First-principles data

hexagonal YCl<sub>3</sub> (P6<sub>3</sub>/m), -1.6% uniaxial strain along [0001] by r2SCAN meta-GGA (remark: doubtful) => hole mass (harmonic mean over directions) 1.285 m_e
orthorhombic WPtSi (Pnma) by LAK => density of states within about 0.4 eV of the Fermi level 0.491 states/eV per atom
monoclinic TiSiO<sub>4</sub> (P2<sub>1</sub>/c) by DFT (PBEsol) => theoretical band gap 1.49 eV
cubic VNiSi (F-43m), +3% biaxial strain in the (111) plane by DFT (PBEsol) => magnetic moment 0.31 μB/atom
tetragonal BaO<sub>2</sub> (I4/mmm) by DFT (PBE) => theoretical band gap 2.34 eV
trigonal InGa<sub>3</sub>Al<sub>2</sub>As<sub>6</sub> (P3m1), -0.5% biaxial strain in the (11-20) plane by DFT-LDA => theoretical smallest direct gap 0.186 eV
monoclinic ordered InP<sub>0.6</sub>As<sub>0.4</sub> (Cm) by r2SCAN meta-GGA => lattice constant a 14.04 Å, lattice constant b 4.235 Å, lattice constant c 10.37 Å, density 5.059 g/cm³, mean distance to the nearest neighbour 2.575 Å, β of the conventional cell 119.5 °
tetragonal ordered PbSe<sub>0.5</sub>Te<sub>0.5</sub> (P4/mmm), at 1.5 GPa by DFT (PBEsol) => elastic constant C44 14.76 GPa, Poisson's ratio (Hill average) 0.273, longitudinal speed of sound in a polycrystal 3.322 km/s, transverse speed of sound in a polycrystal 1.855 km/s, elastic Debye temperature 197.6 K
SnGeO4 (Cmmm) by DFT (PBE) => lattice constant a 6.527 Å, lattice constant b 6.645 Å, lattice constant c 3.087 Å, density 6.334 g/cm³, mean distance to the nearest neighbour 1.952 Å, shortest distance from Sn to its first shell of neighbours 2.053 Å
monoclinic ordered Hf<sub>0.5</sub>Zr<sub>0.5</sub>O<sub>2</sub> (Pc) by AM05 => theoretical smallest direct gap 4.160 eV
tetragonal Tl<sub>2</sub>PbSnF<sub>6</sub> (P4/mmm) by mBJ => hole mass (harmonic mean over directions) 0.342 m_e
In2Al5 (R-3m), +1.2% uniaxial strain along [11-20] by PET-OMAD-S (machine-learned potential) => volume 19.1 Å³/atom
cubic KNbH<sub>3</sub> (Pm-3m), +2% biaxial strain in the (111) plane by DFT (PBE) => energy relative to the unstrained cell 3.849 meV/atom, mean in-plane stress, positive in tension 2.565 GPa
Ge3C (P-4m2) by DFT (PBE) => density of states within about 0.2 eV of the Fermi level 0.102 states/eV per atom
SnSrHf2O6 (Pmm2) by MACE-MPA-0 (machine-learned potential) => formation energy -3.11 eV/atom
orthorhombic ScNbO<sub>4</sub> (Cmmm), +1.2% shear strain between [100] and [001] by SCAN => electron effective mass 0.87 m_e
Ge2Al2O5 (P-3m1) by DFT-LDA (remark: doubtful: it includes the strain energy of another functional's geometry) => formation energy -2.00 eV/atom
Lu₄As₃P (Pm3̄m) by DFT (PBEsol) => volume 21.5 Å³/atom
cubic Au<sub>3</sub>Si (Fm-3m) by r2SCAN meta-GGA (remark: without LO-TO splitting) => highest zone-center phonon 113 cm-1
orthorhombic ordered Ge<sub>0.125</sub>Si<sub>0.875</sub> (Amm2), -0.5% biaxial strain in the (100) plane by optB86b-vdW (remark: doubtful) => electron effective mass 0.32 m_e
monoclinic LaV<sub>4</sub>Ag<sub>3</sub>O<sub>12</sub> (C2/m) by PBE+U => largest spin moment on one atom 1.000 μB
monoclinic CdSnGe<sub>2</sub>O<sub>4</sub> (Cm) by SevenNet-l3i5 (machine-learned potential) (remark: doubtful: it includes the strain energy of another functional's geometry) => formation energy -1.03 eV/atom
Ca3SnI8 (P3m1), +1% biaxial strain in the (0001) plane, other dimensions held by rev-vdW-DF2 => mean distance to the nearest neighbour 3.160 Å, shortest distance from I to its first shell of neighbours 3.143 Å, longest distance from I to its first shell of neighbours 3.208 Å
ZnSiO3 (R32), -1% uniaxial strain along [0001] by DFT (PBEsol) => energy relative to the unstrained cell 1.073 meV/atom, uniaxial stress, positive in tension -3.871 GPa